At the r²SCAN level, NbZrN₂ (space group P4/mmm) shows a volume of 11 Å³/atom.
At the Eliashberg theory (on r²SCAN's linear response, with PBEsol's spin-orbit correction) level, Y4Pt3Ga (space group Pmm2) shows a product of λ and the phonons' mean square energy in r2SCAN, with any correction for spin-orbit coupling of 77 meV² and a logarithmic mean energy of the phonons that couple in r2SCAN, with any correction for spin-orbit coupling of 10.9 meV.
According to r²SCAN, Cu₂CoSc₈ (space group C2/m) has a volume of 20 Å³/atom.
At the r²SCAN+rVV10 level, PbZrO4 (space group P2/c) shows a calculated least direct gap of 2.48 eV.